Calculated properties

LiRbSO (No. 156), in the unit cell of KLiSO by DFT-PBE -> average nearest-neighbor distance ⟨dNN⟩ 2.087 Å, mean radius of the first coordination shell around the rubidium site 2.971 Å